First-principles data

A phosphorus-for-tellurium substitution (P_Te) (next to 3 Ag and 1 As) in CuAgAs₂Te₂ in #31 (1 in every 8 substituted) was studied in PBE, where its DOS within ~0.4 eV of E_F equals 0.260 states/eV per atom.

A neutral missing lanthanum atom (v_La) in AuLa in #63 (biaxial ε_∥ = -0.5% on (001), 24 atoms/cell) was studied in r2SCAN, where its DOS within ~0.4 eV of E_F equals 0.787 states/eV per atom.

ZnCd3O4 in Pm-3m was studied in PBEsol, where its DOS within ~0.4 eV of E_F equals 0.048 states/eV per atom.

Within LDA, Ti5V3Si8 in Cmmm is found to have a DOS within ~0.4 eV of E_F of 0.690 states/eV per atom.

Ir₃LaB₂ in #191 was studied in PBEsol, where its DOS within ~0.4 eV of E_F equals 0.378 states/eV per atom and its maximum zone-centre vibrational frequency of the computational cell equals 690.7 1/cm.

A neutral iridium antisite on the molybdenum site (Ir_Mo) in IrMo in #187 (36 atoms per supercell) was studied in PBEsol, where its DOS within ~0.4 eV of E_F equals 0.760 states/eV per atom.

Within PBE, a neutral gallium antisite on the aluminum site (Ga_Al) (site 2 of 2) in Al₂GaInSe₆ in #146 (40 atoms per supercell) (remark: doubtful) is found to have a DOS within ~0.4 eV of E_F of 0.026 states/eV per atom.

Within PBEsol, Ir substituting for Ru in Ru2CoNiAl4 in Cmmm (25% Ir) is found to have a DOS within ~0.4 eV of E_F of 0.437 states/eV per atom.

Within PBE, PtTe in #166 is found to have a DOS within ~0.4 eV of E_F of 0.461 states/eV per atom.

Within PBE, Br substituting for Se (3-fold site) in Ir3Te4Se4 in P-1 (1 in 12) is found to have a DOS within ~0.4 eV of E_F of 0.367 states/eV per atom.

Within r2SCAN, WMo₂TaCN₃ in #156 is found to have a DOS within ~0.4 eV of E_F of 0.300 states/eV per atom and a mixing energy relative to TaMo₃CN₃ and TaW₃CN₃ in the P3m1 structure of -14.04 meV atom⁻¹.

Within PBEsol, an iron-for-cobalt substitution (Fe_Co) (next to 6 Co and 6 Ni) in Cu₃Ni₄Co₃ in #156 (11.1% Fe doping) is found to have a DOS within ~0.4 eV of E_F of 0.930 states/eV per atom, a spin polarization P close to the Fermi level of -44.98 %, a total magnetic moment per cell of 21.05 μ_B and a highest spin magnetic moment among all atomic sites of 2.588 μ_B.